pyrite-type cadmium peroxide by MACE-MPA-0 (machine-learned potential) -> energy of formation -0.71 eV/atom
NbWSbP [Imm2] by DFT (LDA) -> energy of formation -0.28 eV/atom
SrNbO3 [I4/mcm] by DFT (PBEsol) -> energy of formation -2.93 eV/atom
L21 YAu2In by DFT (r2SCAN) -> energy of formation -0.78 eV/atom
WCo5 [P-62m] by DFT (PBEsol) -> energy of formation -0.01 eV/atom
RbBiTe2 [R-3m] by WC -> energy of formation -0.59 eV/atom
MgLa2GaN [P4/mmm] by DFT (r2SCAN) -> energy of formation -0.88 eV/atom
RbAgS [P63/mmc] by DFT (r2SCAN) -> energy of formation -0.79 eV/atom
HfZrCu [P4/nmm] by DFT (r2SCAN) -> energy of formation -0.15 eV/atom
Be2SnPbSb4 [I-4] by PET-OMAD-S (machine-learned potential) -> energy of formation 0.09 eV/atom
AgCuPS4 [I-4] by hybrid DFT (HSE06) -> energy of formation -0.21 eV/atom
MgCd3SeTe2S [Pm] by DFT (PBEsol) -> energy of formation -0.58 eV/atom
RhAgCu4 [P4/mmm] by r2SCAN+SOC -> energy of formation 0.08 eV/atom
K2SnNbO6 [Fm-3m] by DFT (PBEsol) -> energy of formation -2.05 eV/atom
HfNb2TiC4 [P2/m] by PET-OMat-S (machine-learned potential) -> energy of formation -0.75 eV/atom
Au2InO4 [I41/a] by optB88-vdW (remark: doubtful: it includes the strain energy of another functional's geometry) -> energy of formation -0.72 eV/atom
NaMg2InSe3S [Cm] by DFT (r2SCAN) -> energy of formation -1.25 eV/atom
MgZnSi2P4 [I-4] by DFT (PBEsol) -> energy of formation -0.35 eV/atom
NaSeO4 [P-1] by PBEsol+D3 (remark: doubtful: it includes the strain energy of another functional's geometry) -> energy of formation -0.99 eV/atom
NbMoCN [R3m] by DFT (PBEsol) -> energy of formation -0.54 eV/atom
C40 chromium disilicide by DFT (PBEsol) -> energy of formation -0.47 eV/atom; vs experiment: formation enthalpy = -83.7 kJ/mol (298 K, Knudsen effusion mass spectrometry)
TaRh2In [Fm-3m] by DFT (r2SCAN) -> energy of formation -0.46 eV/atom
Cd2HgSTe2 [Cm] by DFT (r2SCAN) -> energy of formation -0.49 eV/atom
BaLaAuS3 [Cmcm] by DFT (LDA) (remark: doubtful: it includes the strain energy of another functional's geometry) -> energy of formation -1.76 eV/atom